Computed values

Q: What does r2SCAN+rVV10 give for a C dangling bond (backed by three Si) near the interface of SiO2 on the polar faces of 4H-SiC (0.8 Å into the 4H-SiC from interface 2, the C face, (000-1), of 4H-SiC against SiO2, total charge 0, reaction: C-H + NH3 → C-NH2 + H2) (remark: one path at one site in one model; not checked against measurements)?
A: The forward barrier is 4.76 eV, the reverse barrier is 3.09 eV and the reaction energy (final less initial state) is 1.67 eV.

Task: estimate the r2SCAN+rVV10 result for a normal Si-Si bond close to the SiO$_2$/Si$_{0.25}$Ge$_{0.75}$(001) interface, with the Si$_{0.25}$Ge$_{0.75}$ relaxed (0.7 Å into the Si0.25Ge0.75 from interface 2, total charge 0, reaction: Si-Si + NH3 → Si-NH2 + H-Si) (remark: one path at one site in one model; an end point may not be fully relaxed; the path dips below its start; not checked against measurements).
Answer: forward barrier 1.84 eV and reaction energy (final less initial state) -0.26 eV

Q: What does DFT-r2SCAN give for near-interfacial V_O in Si$_{0.75}$Ge$_{0.25}$(001)/SiO$_2$/HfO$_2$ (Si$_{0.75}$Ge$_{0.25}$ pseudomorphic to Si) (1.2 Å into the amorphous SiO2 from interface 1, the upper (001) face of Si0.75Ge0.25 against SiO2, total charge 0, reaction: Si-Si + H2O → Si-OH + H-Si) (remark: one path at one site in one model; may include a change elsewhere in the stack; not checked against measurements)?
A: The forward barrier is 0.62 eV, the reverse barrier is 2.61 eV and the reaction energy (final less initial state) is -1.99 eV.

Task: estimate the HISS result for V_O near the SiO$_2$/Si(001) interface (5.9 Å into the amorphous SiO2 from interface 1, total charge 0, reaction: Si-Si + HCl → Si-Cl + H-Si) (remark: one path at one site in one model; an end point may not be fully relaxed; may include a change elsewhere in the stack; not checked against measurements).
Answer: forward barrier 2.12 eV, reverse barrier 1.70 eV and reaction energy (final less initial state) 0.42 eV

Q: What does RPBE give for a Ga dangling bond (backed by three N) near the interface of SiO2 on the polar faces of Al0.25Ga0.75N (0.6 Å into the Al0.25Ga0.75N from interface 1, the metal face, (0001), of Al0.25Ga0.75N against SiO2, total charge 0, reaction: Ga-F + H2O → Ga-OH + HF) (remark: one path at one site in one model; not checked against measurements)?
A: The forward barrier is 0.84 eV, the reverse barrier is 0.02 eV and the reaction energy (final less initial state) is 0.82 eV.

Q: What does RPBE give for an N dangling bond (backed by two Ga and one Al) near the interface of Al2O3 on Al0.25Ga0.75N(0001) (1.1 Å into the Al0.25Ga0.75N from interface 2, the N face, (000-1), of Al0.25Ga0.75N against Al2O3, total charge 0, reaction: N-H → bare N + H on a nearby anion) (remark: one path at one site in one model; no saddle lies above both ends; not checked against measurements)?
A: The forward barrier is 2.06 eV.

Q: What does r2SCAN+rVV10 give for a Si dangling bond (O_3≡Si•) near the interface of nitrided SiO$_2$ on Si-strained Si$_{0.75}$Ge$_{0.25}$(110) (6.1 Å into the amorphous SiO2 from interface 1, total charge 0, reaction: Si• + HF → Si-F + H) (remark: one path at one site in one model; the released atom ends up bonded, not free; the reactants have a lower arrangement; not checked against measurements)?
A: The forward barrier is 0.84 eV and the reaction energy (final less initial state) is -1.75 eV.

Task: estimate the HISS result for an O vacancy near the interface of SiO2 on the polar faces of GaN (3.0 Å into the amorphous SiO2 from interface 1, the Ga face, (0001), of GaN against SiO2, total charge 0, reaction: among the atoms of Si-Si + HF, a step that breaks Ga-F, Si-Si and O-H and forms Ga-H, Si-F and Si-F) (remark: one path at one site in one model; a more direct path may be much lower; more than one step, with one saddle converged; not checked against measurements).
Answer: forward barrier 1.55 eV and reverse barrier 2.79 eV